Simulation summary

optB88-vdW//r²SCAN+rVV10 run on clean (0001) surface of ruthenium, HfCl4 adsorbed on a full inhibitor layer of pyridine (bound by pyridine → pyridine*; 2.5 per nm²), less one molecule per cell,, 1.57 nm² of surface per supercell (remark: not checked against measurements) finished: molecular adsorption energy (negative if bound) = -2.70 eV
rev-vdW-DF2 run on α-cristobalite SiO2(101) with 4.9 single silanols per nm², band of the antisymmetric Si-O stretch of O bonded to two Si (one mode per cell) at the reacting site after the step O-H* + Si(nPr)(OMe)3 → O-Si(nPr)(OMe)2* + MeOH, 1.6 nm² cell (remark: not checked against measurements; the product may have lower forms) finished: infrared intensity (per cell, field normal to the surface) = 190 km/mol
ωB97M-V//ωB97X-D3(BJ) run on gas-phase dissociative ionization e⁻ + Mg(NMe2)(OH) → Mg(NMe2) + OH⁺ + 2 e⁻ (remark: not checked against measurements) finished: thermochemical threshold energy at 0 K = 17.69 eV
r²SCAN+rVV10//rev-vdW-DF2 run on dissociation of adsorbed CH₃CCHCCH₃ into adsorbed CH₃CCHCCH₂ and H on the Co/Si-terminated CoSi(100) surface (remark: the same calculation in rev-vdW-DF2 missed its lab check; the slab's lower magnetic state isn't used) finished: activation barrier from the adsorbed reactant = 0.39 eV
one-shot HSE06 on r²SCAN+rVV10 orbitals and geometries run on a free-standing (111) film of 3 cation layers cut from polar orthorhombic (Pca21) HfO2, polar axis c, with 4 × (O replaced by 2 F) on each face per 45 Å² cell, faces named by its polarization as cut (remark: not checked against measurements; the film left that phase as it relaxed, and what it became depends on the search) finished: excess energy per surface area (mean of both faces, relative to the crystal and free HF and H2O at 0 K) = -0.929 J/m², energy relative to the bulk monoclinic (P21/c) phase and free HF and H2O at 0 K = -362.3 meV per cation, energy change from the bare film (per O replaced by 2 F, taking up HF and giving off H2O, negative if favorable) = -1.555 eV
DFT-r2SCAN run on GaAl7N8 in Cm, Cd on Ga's site, an ordered alloy finished: Bader charge of the Cd atom (defect charge -1) = 0.95 e
B3LYP-D4/C-PCM with no outer waters run on aqueous [SbF3(OH)3]⁻, octahedral, singlet finished: shortest bond length from Sb to F = 1.971 Å, longest bond length from Sb to F = 1.980 Å, shortest bond length from Sb to hydroxide = 1.978 Å, longest bond length from Sb to hydroxide = 1.984 Å
HSE06-D3(BJ) on r²SCAN+rVV10 geometries run on one B atom on pristine 2D SiO₂ (freestanding hexagonal bilayer), at its landing site finished: net spin moment = 1 μB, calculated gap between the filled and empty levels at Γ (in a periodic sheet of 84 atoms) = 2.90 eV
r²SCAN+rVV10 run on amorphous InGaZnO4 with 6.9 OH per nm², reaction SiMe3(NMe2) → SiMe3* + NMe2* (SiMe3(NMe2) = (dimethylamino)trimethylsilane), 1.16 nm² cell (remark: one patch of a glass that a learned potential made; the slab has a lower form) finished: Bader charge of the reacting O atom at the transition state = -1.37 e, Bader charge of the reacting Ga atom at the transition state = 1.93 e, Bader charge of the reacting Si atom at the transition state = 2.97 e, Bader charge of the reacting N atom at the transition state = -1.39 e
ωB97M-V//ωB97X-D3(BJ) run on addition reaction MoOF₄ + HCl → Mo(OH)ClF₄ in the gas phase finished: Eckart tunneling factor at the highest transition state (100 °C) = 3.4, Eckart tunneling factor at the highest transition state (200 °C) = 2.1, Eckart tunneling factor at the highest transition state (300 °C) = 1.6, Eckart tunneling factor at the highest transition state (400 °C) = 1.4
transition-state theory on ωB97M-V//PBE0-D3(BJ) run on gas-phase reaction Si(NEt2)4 + HF → SiF(NEt2)3 + HNEt2 (remark: not checked against measurements; the barrier from the reactants' complex may be much higher) finished: log10 of the rate per molecule in s⁻¹ under 100 Pa of the co-reactant (200 °C) = -2.5, log10 of the rate per molecule in s⁻¹ under 100 Pa of the co-reactant (300 °C) = -1.7, log10 of the rate per molecule in s⁻¹ under 100 Pa of the co-reactant (400 °C) = -1.1
r²SCAN+rVV10 run on amorphous phosphosilicate with a 1:8 phosphorus-to-silicon atom ratio (represented by Si₃₂P₄O₇₄), one Cl2 molecule, most favorable site in one cell, center to nearest glass atom 2.67 Å before insertion, shortest contact after insertion 2.84 Å for Cl–O (remark: not checked against measurements; the glass is a bond-switching model) finished: solution energy (from the free gas, negative if bound) = -0.09 eV, zero-point correction to the solution energy = 0.04 eV
r²SCAN+rVV10 run on polar Pca2_1 HfO₂(001) slab between the (110) faces of two tungsten electrodes shorted together, 4 cation layers in the film, W (bcc, Im-3m) strained to the film's in-plane lattice, sharp-interface monodomain model, P defined with respect to cubic fluorite (remark: not checked against measurements; rough, as the film has no bulk-like middle) finished: out-of-plane zero-field polarization of the structure in the film's middle (counted from cubic fluorite) = 61.3 μC/cm², out-of-plane strain in the film's middle (relative to the bulk at the same in-plane lattice) = -1.1 %
transition-state theory on rev-vdW-DF2//r²SCAN+rVV10 run on clean (110) surface of molybdenum, reaction MoO2Cl2 → MoO2Cl* + Cl* at a full inhibitor layer of aniline (bound by aniline → C6H6N* + ½ H2; 2.6 per nm²), less one molecule per cell,, A = 1.54 nm², P = 10 Pa (remark: not checked against measurements; with estimated vibrations) finished: Arrhenius activation energy of the reaction from the adsorbed state (400 °C) = 0.20 eV, log10 of the rate constant of the reaction from the adsorbed state in s⁻¹ (400 °C) = 11.7, log10 of the reverse rate constant in s⁻¹ (400 °C) = 12.3, log10 of the forward rate per site in s⁻¹, ignoring the reverse reaction (400 °C) = 4.2
ωB97X-D3(BJ) run on gaseous GaMe3(NMe3), name: trimethyl(trimethylamine)gallium finished: Hirshfeld charge on the Ga atom = 0.38 e, Hirshfeld charge on each methyl ligand = -0.22 e, Hirshfeld charge on the trimethylamine ligand = 0.29 e
HSE06 ΔSCF on r²SCAN geometries run on amorphous In-Ga-Zn oxide (In:Ga:Zn = 2:2:1), O atom (neighbours In at 2.12 Å (which has 5 O), In at 2.15 Å (5 O), In at 2.27 Å (6 O), In at 2.40 Å (5 O); 2.55 Å from the defect) at interstitial H (charge -1; as H on metal; nearest metals In at 1.9 Å, In at 2.0 Å, In at 2.8 Å, In at 3.1 Å and In at 3.4 Å) (remark: not checked against measurements; a learned potential made the glass; usually not the lowest form at this charge; without the cell's charged background, about 0.2 eV higher per unit of positive charge) finished: core-level O 1s binding-energy shift (relative to its element's mean in the defect-free film) = -0.89 eV
r²SCAN+rVV10 run on AlN in the NaCl (B1) structure containing 25% calcium and 25% hafnium on the metal sites, 0 GPa, Al₂₄Ca₁₂Hf₁₂N₄₈ quasirandom supercell, single configuration (remark: not checked against measurements) finished: lattice constant a = 4.443 Å
transition-state theory on r²SCAN+rVV10 run on clean TiN(100), H2O adsorbed on a full inhibitor layer of acetylacetone (enol) (bound by Hacac → C5H7O2* + ½ H2; 3.4 per nm²), 1.78 nm² of surface per supercell (remark: this method missed its lab check on layers' densities and losses) finished: Arrhenius activation energy of molecular desorption (250 °C) = 1.07 eV, log10 of the prefactor of molecular desorption in s⁻¹ (250 °C) = 16.9, log10 of the rate constant of molecular desorption in s⁻¹ (150 °C) = 4.2, log10 of the rate constant of molecular desorption in s⁻¹ (250 °C) = 6.7, log10 of the rate constant of molecular desorption in s⁻¹ (350 °C) = 8.3, log10 of the rate constant of molecular desorption in s⁻¹ (450 °C) = 9.5
ωB97M-V/SMD//B3LYP-D4 with no outer waters run on aqueous conversion of [Fe(C4H3O6)(H2O)3] (octahedral, sextet, ligand bound by 1 alcohol O and 2 carboxyl O, protonated at alcohol O) to [Fe(C4H3O6)(H2O)4] (octahedral, sextet, ligand bound by 1 alcohol O and 1 carboxyl O, protonated at alcohol O), balanced by liquid water; ligand, in any protonation state: L-tartrate (remark: not checked against measurements) finished: standard Gibbs energy change at 25 °C = 19.0 kJ/mol
DFT-r2SCAN run on alpha-Al2O3 in R-3c, Co on Al's site, charge 0, atom: O with 3 Al at 1.86 to 1.98 Å and 1 Co at 1.93 Å, 1.9 Å from the defect finished: Bader charge of O (ground state) = -1.50 e, change in the Bader charge of O (from the perfect crystal) = 0.17 e
rev-vdW-DF2 run on Al/Ni-terminated NiAl(110) with adsorbed AlF (remark: this method missed its lab check on binding energies) finished: harmonic free energy of adsorption at 10 Pa (200 °C) = -1.00 eV, harmonic free energy of adsorption at 10 Pa (300 °C) = -0.77 eV, harmonic free energy of adsorption at 10 Pa (400 °C) = -0.54 eV
DD-PBE0 run on interstitial H in amorphous In-Zn oxide (In:Zn = 1:5), 150-atom sample no. 2, Fermi level at the conduction band minimum, against ½H2 (remark: a learned potential made the glass; the activation energy is too high, to judge by measurements) finished: lowest formation energy plus long-range migration barrier (charge +1) = 0.32 eV
TASK on r²SCAN+rVV10 geometries run on w-Al₀.₆₇Sc₀.₃₃N(0001) capacitor (Al(111) electrodes, shorted, V = 0), single-domain film of 10 cation layers, minority cations ordered in zigzag chains, sharp interfaces, fcc Al electrodes strained to the film lattice (remark: the same calculation in r2SCAN+rVV10 missed its lab check; an electrode reconstructed; includes any change in the interface's bonding) finished: change in the electron barrier on polarization switching (pointing away from the electrode minus toward it) = -0.21 eV
HSE06-D3(BJ)//r²SCAN+rVV10 run on a-Si₃N₄ with 4.3 NH₂/nm² and 4.3 NH/nm², reaction N-H* + MoO2Cl2 → N-MoO2Cl* + HCl at a full inhibitor layer of butanoic acid (bound by nPrCOOH + NH2* → C4H7O2* + NH3; 4.3 per nm²), 1.16 nm² of surface per supercell (remark: not checked against measurements; its edge-sharing tetrahedra may be unusually reactive; one patch of a glass that a learned potential made; the slab has a lower form) finished: transition-state energy (relative to the separated reactants) = 0.43 eV, activation barrier (from the adsorbed state) = 1.56 eV, reaction energy (from the separated reactants to the adsorbed products) = -0.32 eV, reaction energy (from the separated reactants to the separated products) = 0.13 eV
harmonic transition-state theory on RPBE//rev-vdW-DF2 run on the reaction CH2CH* + O* → C2H2* + OH* on Pt(111) finished: log10 of the forward rate constant in s⁻¹ (200 °C, per site at unit coverages) = 1.5, log10 of the forward rate constant in s⁻¹ (300 °C, per site at unit coverages) = 3.6, log10 of the forward rate constant in s⁻¹ (400 °C, per site at unit coverages) = 5.0, log10 of the backward rate constant in s⁻¹ (300 °C, per site at unit coverages) = 3.2
r²SCAN with semicore states run on amorphous In-Ga oxide (In:Ga = 2:1), O atom (bonded to 4 In at 2.14 to 2.45 Å), defect-free, quenched sample 1 (remark: such values missed their lab check; a learned potential made the glass) finished: quadrupole coupling C_Q of ¹⁷O = -2.19 MHz
rev-vdW-DF2 run on adsorbed OSiO on the Si-terminated (011) facet of IrSi (axes chosen so that b < a < c) finished: shortest bond from adsorbate O to surface Si = 1.69 Å, shortest bond from adsorbate Si to surface Ir = 2.36 Å, shortest bond from adsorbate Si to surface Si = 2.58 Å, longest O-Si bond length within the adsorbate = 1.71 Å
r²SCAN+rVV10 run on ZnMe2 adsorbed on bare wurtzite ZnO(10-10), coverage 0.75 per nm², intact (remark: not checked against measurements; at best metastable, as a reacted form is lower in r2SCAN+rVV10) finished: adsorption energy (negative if bound) = -1.41 eV
r²SCAN+rVV10//rev-vdW-DF2 run on reaction Ti(CH3NCH2)(N(CH3)2)* → Ti(N(CH3)2)* + CH3NCH2* on Si-terminated C54-TiSi2(111) (remark: the same calculation in rev-vdW-DF2 missed its lab check) finished: activation barrier from the adsorbed reactant = 0.83 eV
r²SCAN-D4//ωB97X-D3(BJ) run on the gas-phase dissociative ionization e⁻ + Si(OH)3(OMe) → Si(OH)2(OMe) + OH⁺ + 2 e⁻ (remark: not checked against measurements) finished: thermochemical threshold energy at 0 K = 18.60 eV
DFT-r2SCAN run on single hydrogen atom at an oxygen vacancy site in amorphous In-Ga-Zn oxide, cation ratio In:Ga:Zn = 1:2:1, q = -1, d(H–Zn) = 1.60 Å, 1.73 Å, d_min(H···O) = 2.74 Å (remark: a learned potential made the glass; this method's wavenumbers just missed their lab check) finished: highest harmonic wavenumber of H = 1630 cm-1, Bader charge of H = -0.42 e
harmonic transition-state theory on RPBE//rev-vdW-DF2 run on CH₃C(CH₂)NCCH₃* → CH₃C(CH)NCCH₃* + H* on the Si-terminated CoSi₂(111) surface finished: log10 of the forward rate constant in s⁻¹ (200 °C) = 4.7, log10 of the forward rate constant in s⁻¹ (300 °C) = 5.8, log10 of the forward rate constant in s⁻¹ (400 °C) = 6.6, log10 of the backward rate constant in s⁻¹ (300 °C, per site at unit coverages) = 7.9